As measured, MnBr2 (CdI2 type, P-3m1) has an ordered moment of 5 μB (for Mn). Calculations on monoclinic MnBr<sub>2</sub> (C2/m, no. 12) with rVV10 yield a largest spin moment on one atom of 4.382 μB.

Calculations on tetragonal Hf<sub>2</sub>Ag (I4/mmm, no. 139) (at 6 GPa) with DFT-PBE yield a density of states within about 0.2 eV of the Fermi level of 0.405 states/eV per atom and a mean Fermi velocity of 4.890 10⁵ m/s.

Calculations on tetragonal Ba<sub>2</sub>GaTaO<sub>6</sub> (P4/mmm, no. 123) (+1.2% biaxial strain in the (100) plane) with DFT-PBEsol (remark: doubtful) yield a longest distance from Ga to its first shell of neighbours of 2.157 Å.

In experiments on SnTe (Fm-3m), the formation enthalpy is -59.4 kJ/mol, or -0.308 eV/atom. With SCAN, we obtain for rhombohedral SnTe (R-3m, no. 166) (remark: doubtful: it includes the strain energy of another functional's geometry) a formation energy of -0.2 eV per atom.

With DFT-PBEsol, we obtain for trigonal InGa<sub>2</sub>ScN<sub>4</sub> (P3m1, no. 156) (+1% uniaxial strain along [0001]) an energy relative to the unstrained cell of 0.877 meV/atom and a uniaxial stress, positive in tension of 2.251 GPa.

With optB88-vdW, we obtain for hexagonal Sr<sub>6</sub>GaAs<sub>5</sub> (P6<sub>3</sub>/mcm, no. 193) a hole mass (harmonic mean over directions) of 0.877 m_e.

With revPBE, we obtain for orthorhombic ordered SnS<sub>0.5</sub>Se<sub>0.5</sub> (Amm2, no. 38) (on the lattice of Pb2SSe) a mean electron effective mass of 0.15 electron masses.

Calculations on AuAg2Sn3 (Fmm2) (-1% uniaxial strain along [100]) with DFT-PBEsol yield a density of states within about 0.2 eV of the Fermi level of 0.345 states/eV per atom, an energy relative to the unstrained cell of 0.668 meV/atom and a uniaxial stress, positive in tension of -0.946 GPa.

With LAK, we obtain for CsCl-type VRu a density of states within about 0.2 eV of the Fermi level of 1.488 states/eV per atom and a mean Fermi velocity of 3.148 10⁵ m/s.

With DFT-PBEsol, we obtain for monoclinic PdRuCo<sub>8</sub> (P2/m, no. 10) (-3% biaxial strain in the (010) plane) a net magnetic moment of 1.2 μB per atom.

With GFN1-xTB (tight binding), we obtain for monoclinic ordered Si<sub>0.5</sub>Ge<sub>0.5</sub> (C2/c, no. 15) a volume of 23 Å³ per atom.

With DFT-PBE, we obtain for MnRuNiGe (F-43m) (on the lattice of MnCoNiGe) a net magnetic moment of 1.0 μB per atom.

Calculations on 3R-AgCrO<sub>2</sub> with DFT-PBEsol yield a lowest optical phonon at the zone centre (negative if imaginary) of 93.08 cm⁻¹.

Calculations on tetragonal BaPbSn<sub>2</sub>O<sub>6</sub> (P4/mmm, no. 123) with MACE-MPA-0 (machine-learned potential) yield a formation energy of -1.9 eV per atom.

In the lab, unstrained ZnS (sphalerite, F-43m) shows a band gap of 3.54 eV (298 K). With HSE06@PBE, we obtain for zinc-blende ZnS (F-43m, no. 216) (-2.4% biaxial strain in the (001) plane) a calculated smallest direct gap of 3.176 eV.

When CdTe (F-43m) is measured, the shear modulus is 14.2 GPa. When CdTe (zincblende, F-43m) is measured, the Young's modulus is 37 GPa. With DFT-PBE, we obtain for hexagonal CdTe a shear modulus (Hill average) of 13.41 GPa, a Young's modulus (Hill average) of 35.72 GPa, an elastic constant C11 of 54.46 GPa, an elastic constant C12 of 28.61 GPa and an elastic constant C13 of 22.49 GPa.